Calculated properties

crystal; symmetry; system; theory; remark; specific surface energy [J/m2]
rhombohedral ordered Mg0.5Cd0.5Te; R3m; (11-20) slab, 6.9 Å thick film; mBEEF; doubtful: it includes the strain energy of another functional's geometry; 0.3
Y2FeCo3; P63/mmc; (10-10) surface, 4.4 Å film; DFT-PBEsol; -; 1.5
monoclinic NaBi2NbO6; P21/c; (010) slab, 6.0 Å thick film; MACE-MPA-0 (machine-learned potential); -; 0.4
orthorhombic Sc3Se2S; Immm; (001) slab, 22.8 Å thick film; HISS; doubtful: it includes the strain energy of another functional's geometry; 0.7
tetragonal PdNi3; P4/mmm; (110) slab, 5.5 Å thick film; mBEEF; doubtful: it includes the strain energy of another functional's geometry; 1.9
orthorhombic Mg3Pd3Ga2; Cmcm; (110) slab, 7.7 Å thick film; hybrid DFT (HSE06); doubtful: it includes the strain energy of another functional's geometry; 1.1
HgZnTe2; I-42d; (110) surface, 11.1 Å film; DFT-PBEsol; -; 0.3
tetragonal W8Mo; I4/mmm; (110) slab, 20.0 Å thick film; rev-vdW-DF2; doubtful: it includes the strain energy of another functional's geometry; 3.6
ScZr3Ru4; R-3m; (10-10) surface, 3.9 Å film; MACE-MPA-0 (machine-learned potential); -; 2.2
orthorhombic Cd4HgS4Se; Imm2; (100) slab, 8.3 Å thick film; DFT-PBEsol; -; 0.4
tetragonal Zr6AuAg; I4/mmm; (100) slab, 9.0 Å thick film; hybrid DFT (HSE06); doubtful: it includes the strain energy of another functional's geometry; 1.7
cubic Pd2P; Fm-3m; (111) slab, 9.8 Å thick film; AM05; doubtful: it includes the strain energy of another functional's geometry; 0.9